DFT results

Crystal, Space group, Case, Method, Result
Mg3SSe2, Cc, -, MACE-MPA-0 (machine-learned potential), bulk modulus B0 50 GPa
Ca₆VO₈, #139, "neutral Va_O defect (5-fold site), cell size N_atoms = 30", HSE12, total magnetization of the cell 4 μ_B; largest atomic spin magnetic moment 1.646 μ_B
Ba₂InO₄, #139, -, PET-MAD-S 1.6 (machine-learned potential), volume per atom 17.2 A^3/atom
α-vanadia, #59, "H_O defect (1-fold site), with 5% hydrogen", PBEsol+U, total magnetization of the cell 1 μ_B; largest atomic spin magnetic moment 0.694 μ_B
Ga₆Al₂N₅As₃, #1, "neutral Ga_Al defect (next to 4 N), cell size N_atoms = 32", r2SCAN, average nearest-neighbor outward relaxation at the defect site 0.057 Å; maximum atomic displacement in the host lattice 0.061 Å
CaIr2RhAl4, R-3m, -, PBEsol+DMFT, calculated VBM–CBM gap 0.00 eV
ordered Ba₂VSe₂.₅S₁.₅, #1, -, PET-OMat-S (machine-learned potential), bulk modulus B0 27 GPa
Na₂AuBi, #63, "Sb_Bi defect, substituted fraction x = 1/8", r2SCAN, lattice constant a 9.391 Å; b 7.651 Å; c 5.904 Å; mean dopant–neighbour distance over the 2 closest atoms 2.677 Å; relative change in volume per atom -0.487 %